DFT results

| crystal | symmetry | case | theory | remark | result |
|---|---|---|---|---|---|
| 180° domain wall on the (010) plane of Pca2_1 ZrO2 | - | tetragonal pattern retained, polar layers in registry, ε_a = 0% and ε_b = -1.5% normal to the polar axis | LDA on r2SCAN+rVV10 geometries | not checked against measurements | domain wall formation energy (DWE) 350.9 mJ/m²; domain-wall migration barrier for a one-step shift of the whole wall, with O staying in its cation tetrahedron 51.3 mJ/m² |
| tantalum monoarsenide (TaAs) | I4_1md, #109 | free-standing [110] nanowire (d = 0.8 nm), 14 atoms/cell, cell formula Ta7As7 | RPBE on rescaled r2SCAN geometries | partly reconstructed from the ideal cut | N(E_F) 0.184 states/(eV atom) |
| gas-phase dissociative electron attachment e⁻ + Ti(allyl)Cl3 → TiCl3 + allyl⁻ | - | - | PBE0-D3(BJ)//ωB97X-D3(BJ) | not checked against measurements | thermochemical threshold at 0 K 1.32 eV |
| a-InGaZnO (In:Ga:Zn = 2:1:1) | - | O atom (bonded to 3 In; to 4 In without the defect; 3.02 Å from the defect) at an O vacancy holding two H (charge +2; as one H on metal and a hydroxyl; the missing O was bonded to 1 In, 1 Ga and 1 Zn; nearest metals Ga at 1.8 Å, Zn at 2.1 Å, In at 2.1 Å, Ga at 3.0 Å and Zn at 3.6 Å) | HSE06 on r2SCAN geometries | such values missed their lab check; a learned potential made the glass; includes a lasting rearrangement of the glass | ¹⁷O NMR quadrupolar coupling parameter C_Q 4.29 MHz |
| vacant O site in low-density amorphous InGaZnO4 (mass density 5.53 g/cm³) | - | 168-atom cell, configuration 5 | HSE06 (relaxed in HSE06) + transition-state theory with r2SCAN prefactors | a learned potential made the glass; not checked against measurements; corrected for the glass's own relaxation | defect diffusivity at 100 °C in charge state +2, as log10(D in cm²/s) -21.0; defect diffusivity at 200 °C in charge state +2, as log10(D in cm²/s) -16.9; defect diffusivity at 300 °C in charge state +2, as log10(D in cm²/s) -14.3; defect diffusivity at 400 °C in charge state +2, as log10(D in cm²/s) -12.4 |
| IrAl | Pm-3m | free-standing 0.64 nm thick (110) film, 3 atomic layers, with 7.9 N atoms/nm² adsorbed in an ordered layer on the top face, 300 K, current along [001] | r2SCAN meta-GGA | not checked against measurements; the adsorbed layer is unstable against desorbing as molecules | conductance per unit width in the ballistic limit (Fermi energy shifted by -0.2 eV) 8.89 G₀/nm; conductance per unit width in the ballistic limit (Fermi energy shifted by -0.1 eV) 7.99 G₀/nm; conductance per unit width in the ballistic limit (Fermi energy shifted by +0.1 eV) 7.31 G₀/nm; conductance per unit width in the ballistic limit (Fermi energy shifted by +0.2 eV) 6.90 G₀/nm |
| dissociation of adsorbed MoO2Br2 into adsorbed MoO2Br and Br on Mo(321) | - | - | harmonic transition-state theory on r2SCAN+rVV10//rev-vdW-DF2 | the same calculation in rev-vdW-DF2 missed its lab check on barriers; it probably has a faster way to split; only an estimate, as no saddle converged | 200 °C forward rate constant, log10(k/s⁻¹) 11.1; 300 °C forward rate constant, log10(k/s⁻¹) 11.3; 400 °C forward rate constant, log10(k/s⁻¹) 11.5; base-10 logarithm of the per-site reverse rate constant in s⁻¹ at 300 °C and unit coverages 6.1; log10 of the reactive sticking coefficient at 300 °C 0.0 |
| a-Al2O3 (7.2 OH/nm²) | - | reaction [C5H7O2]* + Mo(NMe2)4 → NMe2* + [C5H7O2]Mo(NMe2)3* (Mo(NMe2)4 = tetrakis(dimethylamido)molybdenum) at a full inhibitor layer of acetylacetone (enol) (bound by Hacac + OH* → C5H7O2* + H2O; 3.6 per nm²), surface cell area 1.11 nm² | r2SCAN+rVV10 | not checked against measurements; a higher saddle may lie on the way; from a constrained structure, not a true saddle; one patch of a glass that a learned potential made; the slab has a lower form | saddle-point energy relative to the isolated reactants 1.55 eV; reaction barrier from the adsorbed state 2.18 eV |
| ZnO (P63mc) with In on 6.25% of the Zn sites (2.6×10²¹ cm⁻³) | - | periodic array of neutral dopants, at the undoped r2SCAN lattice, no spin-orbit coupling | r2SCAN meta-GGA | not checked against measurements | n/N_D 1 |
| CH2CHCH adsorbed on RhAl(110) exposing both Al and Rh atoms | - | - | optB88-vdW//rev-vdW-DF2 | the same calculation in rev-vdW-DF2 missed its lab check | formation energy relative to CH4(g) and H2(g) 3.27 eV |
| β-Si3N4(0001) (NH2: 6.0 nm⁻², NH: 6.0 nm⁻²) | - | band of the symmetric N-H stretch of NH2 bonded to Si (one mode per cell) at the reacting site before the step N-MoF5* + N2H4 → N-MoF4(NHNH2)* + HF (earlier: MoF6 binds at N-H and loses F as HF; one surface proton had also moved), 1.5 nm² surface cell | DFT (PBEsol) | not checked against measurements | infrared band strength per cell for out-of-plane polarisation 3.3 km/mol |
| amorphous MgAl2O4 | - | reaction Mg-O + H2O → Mg-OH + H-O of one molecule with one Mg-O bond, at one 2.08 Å bond picked as typical, with the attacked Mg bonded to 5 O, and the leaving O to 1 Al and 3 Mg at angles of 89°, 109° and 128° to the bond | r2SCAN+rVV10 | a learned potential made the glass; other bonds change too | change in zero-point energy on forming the prereaction complex from the gas-phase molecule and the empty glass 0.11 eV; zero-point correction to E_TS, with the free gas and the empty glass as reference 0.00 eV; zero-point contribution to the energy of reaction (referenced to the isolated molecule and pristine glass) 0.16 eV |